- second transition state in the aqueous cleavage of the Sn-O bond of SnF3-OSi(OH)3 (a cluster model of a silicate of Sn) by HF with H3O⁺, 3 further explicit waters, etchant at 1 mol/L, its parts already together, a path on which the metal first binds the new group; at this point: H transfer: ωB97M-V/SMD//B3LYP-D4 Wiberg bond order between the central Sn and the leaving O 0.41, IAO partial charge of the central Sn 2.14 e, IAO charge on the leaving O -0.93 e
- β-Si3N4(0001) with 6.0 NH2 and 6.0 NH per nm², etch step (*N)2(*NH)SiH + HCl(g) → (*N)2(*NH)SiCl + H2(g) (HCl replacing H), 1.50 nm² cell: rev-vdW-DF2//r²SCAN+rVV10 (remark: r2SCAN+rVV10 missed its lab check on barriers; a higher saddle may lie on the way; a proton is already shared or passed in the adsorbed state) E(TS) − E(adsorbed reactants) 1.87 eV
- SiH2Br* → SiH2* + Br* on the Sc/Si-terminated ScSi(010) surface (lattice constants c < a < b): harmonic transition-state theory on RPBE//rev-vdW-DF2 (remark: no saddle was found on the path) 300 °C reverse rate constant per site at unit coverages, log10(k/s⁻¹) 5.6
- parallel bilayer of Bi2Te3 sliding from AbCaB CaBcA to AbCaB AbCaB stacking, sites lettered from the bottom, anions in capitals: DFT (LDA) (remark: not checked against measurements; the LDA lacks long-range dispersion) interlayer binding energy (in AbCaB CaBcA stacking) 19.54 meV/Å²
- an extra La atom in borosilicate glass with four B to 15 Si, charge +2, Fermi level at mid-gap, mean over cells' lowest sites: PBEsol on r²SCAN geometries (remark: not checked against measurements; the glass is a bond-switching model) dissolution energy relative to bulk La 0.25 eV, solution energy relative to an isolated La atom -4.49 eV
- (110) face of bare tantalum, ordered monolayer of the carboxylic acid C3H6O2 (R-COOH → RCOO* + ½ H2, R = ethyl), 3.72 molecules per nm², 2 per cell: BEEF-vdW on rev-vdW-DF2 geometries (remark: not checked against measurements) bare-surface work function Φ0 5.01 eV
- RhAl (Pm-3m), in shear on (110) along [001], other stresses relaxed: DFT (r2SCAN) length of the most stretched Rh–Al bond at 0% shear strain 2.578 Å, length of the most stretched Rh–Al bond at 1.4% shear strain 2.595 Å, length of the most stretched Rh–Al bond at 3.5% shear strain 2.624 Å, length of the most stretched Rh–Al bond at 7% shear strain 2.676 Å, length of the most stretched Rh–Al bond at 10.5% shear strain 2.734 Å, length of the most stretched Rh–Al bond at 14% shear strain 2.796 Å
- gaseous Si(OMe)2(acac), name: (acetylacetonato)dimethoxosilicon: ωB97M-V//ωB97X-D3(BJ) (remark: not checked against measurements) AIE 5.49 eV
- surface-hydroxylated m-HfO2(-111) (2.3 OH_t and 2.3 OH_br per nm²), C atom (bonded to 3 H and N; one of 8 alike) of intact adsorbed Sn(NMe2)4, coverage 0.76 per nm²: r²SCAN+rVV10 (remark: at best metastable, as a reacted form is lower) length of the shortest carbon–hydrogen bond 1.09 Å, longest C-H bond distance 1.10 Å, C–N bond length 1.45 Å, z − z(top heavy atom of the adsorbate-free surface) 4.2 Å
- amorphous GeSe, reaction Ge-Se + H2O → Ge-OH + H-Se of one molecule with one Ge-Se bond, at one 2.47 Å bond picked as typical, with the attacked Ge bonded to 2 Se and 2 Ge, and the leaving Se to 3 Ge at angles of 111° and 116° to the bond: PBE0-D3(BJ) on r²SCAN+rVV10 geometries (remark: a learned potential made the glass) calculated band gap at Γ of the host cell before the molecule is added 1.99 eV, calculated band gap Eg of the simulation cell (Γ point, pre-reactive complex) 1.96 eV, calculated zone-centre energy gap of the cell at the reaction's saddle point 2.03 eV, calculated Eg(Γ) of the product cell 2.03 eV
- amorphous indium zinc oxide with an atomic In:Zn ratio of 2:1, Zn atom (bonded to 4 O; 3.85 Å from the defect) at an O vacancy (charge 0; the missing O was bonded to 4 In; nearest metals In at 1.7 Å, In at 2.4 Å, In at 2.5 Å, In at 2.8 Å and Zn at 3.7 Å): HSE06 on r²SCAN geometries (remark: such values missed their lab check; a learned potential made the glass; includes a lasting rearrangement of the glass) ⁶⁷Zn NMR quadrupolar coupling parameter C_Q -15.0 MHz
- gas-phase TS for protolytic formation of Ta(NH2)3Cl2 from Ta(CH3)(NH2)2Cl2 and NH3 with release of CH4, singlet path: ωB97X-D3(BJ) absolute value of the imaginary frequency 1410 cm-1, length of the additional Ta-H bond between the two reactants 2.09 Å, MBO(Ta–H) for the additional bond between reactants 1 and 2 0.15, net Hirshfeld charge on the first reactant moiety -0.03 e
- Y–O bond-breaking reaction between OH⁻ and Y(OH)2(H2O)-OSi(OH)3 (yttrium silicate in the cluster approximation) under aqueous conditions, 3 further explicit waters, etchant at 1 mol/L, hydrolysis: ωB97M-V/C-PCM//B3LYP-D4 (remark: this method missed its lab check; includes the metal's uptake of water; the metal may hold too few waters; forms with a further bridge, which can be much lower, were left out) Gibbs free energy change from the separated reactants to the product complex at 25 °C -100.2 kJ/mol
- Al diffusion along the Σ7 (111) twist grain boundary in fcc Cu: RPBE (remark: the same calculation in r2SCAN missed its lab check) total activation energy for diffusion along [3-2-1] 1.24 eV, total activation energy for diffusion along [14-5] 1.24 eV, minimum activation energy over directions, referenced to bulk diffusion -0.39 eV, difference between grain-boundary and bulk activation energies plus segregation energy (lowest-barrier direction) -0.44 eV
- amorphous gallium zinc oxide with an atomic Ga:Zn ratio of 2:1, Zn atom (bonded to 4 O; 3.48 Å from the defect) at an O vacancy holding one H (charge +1; as H on metal; the missing O was bonded to 2 Ga and 2 Zn; nearest metals Ga at 2.2 Å, Zn at 2.4 Å, Ga at 2.4 Å, Zn at 2.6 Å and Ga at 3.5 Å): LAK on r²SCAN geometries (remark: such values missed their lab check; a learned potential made the glass) ⁶⁷Zn NMR quadrupolar coupling parameter C_Q 29.9 MHz
- hydrogen-passivated Si0.5Ge0.5(100)-2×1 surface with a single H bonded to every dimer atom, etch step (*Ge)(*Si)(*SiH)GeF + HF(g) + H2O(g) → (*Si)(*SiH)GeF2 + *GeH + H2O(g) (HF breaking the Ge-Ge back bond, with H2O as the proton's relay), at the Ge that starts bonded to F at 1.77, Si at 2.40, Si at 2.47 and Ge at 2.44 Å, whose 2.44 Å bond breaks, 1.22 nm² cell: HSE06-D3(BJ)//r²SCAN+rVV10 (remark: its k-points omit Γ, so the gap may be too wide; one random arrangement of the alloy) calculated thin-slab energy gap before the reaction step, taking surface states into account 2.03 eV, position of the slab's highest filled level prior to reaction, with the vacuum level set to zero -5.59 eV, E_LUMO (slab, before reaction, vs. vacuum) -3.56 eV, calculated HOMO–LUMO gap of the thin slab after the step (including surface states, any gaseous product removed) 2.16 eV, highest occupied eigenvalue of the reacted slab, referenced to the vacuum level, with no gas-phase products present -5.86 eV, E_LUMO of the reacted slab (E_vac = 0, any gas product removed) -3.70 eV
- fluorinated anatase TiO2(001), with 4.7 terminal F per nm², etch step *TiF + HCl(g) → *TiF-Cl + H (on 1 O) (HCl splitting its H-Cl bond), 1.28 nm² cell: r²SCAN+rVV10 (remark: the saddle covers only a later part of the step) r(Ti-Cl) at the TS, bond formed 2.60 Å, chlorine-hydrogen distance in the transition-state geometry, for the bond that breaks 1.38 Å, lower bound on the imaginary frequency of the first-order saddle point 306 cm-1
- Ir(CF3COCHCOCF3)(CO) adsorbed on Ir(100), hfac: hexafluoroacetylacetonate: rev-vdW-DF2 (remark: this method missed its lab check; a bond is so stretched that an adsorbate may be little more than its pieces) energy of formation from Ir(s), CH4(g), H2O(g), HF(g) and H2(g) 9.32 eV
- α-Al2O3, Au_i defect, charge 0, spin 1/2, about C1 symmetry, nucleus: Al with 5 O at 1.77 to 2.10 Å, 2.41 Å from the atom with the most spin: DD-PBE0 on HSE06 geometries (remark: this charge is never the stable one; the isotropic part lacks core polarization) isotropic hyperfine parameter a for ²⁷Al 90.8 MHz, ²⁷Al dipolar hyperfine coupling b (A∥ = a_iso + 2b) 5.61 MHz
- rhombohedral perovskite AlLaO3, Cr_Al defect, in its lowest form at each charge: DD-r²SCAN (remark: rough, as the host's stress is far from linear; not checked against measurements) relaxation volume in charge state +1 with the Fermi level at the valence band maximum 1.9 Å^3, relaxation volume (charge state +1, electron reservoir at the CBM) 0.6 Å^3
- the reaction CNH2* → NH2* + C* on Si-terminated HfSi(210) (axes b < c < a): harmonic transition-state theory on optB88-vdW//rev-vdW-DF2 (remark: the same calculation in rev-vdW-DF2 missed its lab check on barriers; the surface itself rearranges) 300 °C reverse rate constant per site at unit coverages, log10(k/s⁻¹) 1.4
- tetragonal GeO2, Ni_Ge defect, charge -2, spin 1, about D2h symmetry, nucleus: Ge with 6 O at 1.80 to 1.93 Å, 3.43 Å from the atom with the most spin, mean of 4 alike: hybrid DFT (HSE06) (remark: the isotropic part lacks core polarization) isotropic hyperfine coupling A_iso of the ⁷³Ge nucleus -1.97 MHz, ⁷³Ge axial hyperfine parameter b (defined by A∥ = a + 2b) -0.11 MHz
- NiAl (CsCl-type) Σ7(321)[-111] STGB with Co substituted for Al, 3.26 solute atoms per nm²: PBEsol + Landauer transport (remark: the same calculation in r2SCAN missed its lab check on pure metals' clean boundaries; the functionals differ widely on the added resistance; what a magnetic solute adds depends strongly on the functional; may not be converged) segregation-induced change in GB specific resistance 0.107 fΩ m², resistance-area product 0.816 fΩ m², average reflection probability R 46.1 %, G/A (Landauer) 0.5653 ×10¹⁵ S/m²
- surface step [AlH2(Me-amd)]_ads → [AlH2]_ads + [Me-amd]_ads on the Co(0001) facet, Me-amd: N,N'-dimethylacetamidinate: r²SCAN+rVV10//rev-vdW-DF2 (remark: the same calculation in rev-vdW-DF2 missed its lab check; its magnetic state may differ from rev-vdW-DF2's; only an estimate, as no saddle converged; a reactant or product has no intact minimum; further bonds break past the saddle) intrinsic activation energy of the surface step, from the adsorbed reactant 1.47 eV, transition-state energy relative to the gas-phase reactant -1.00 eV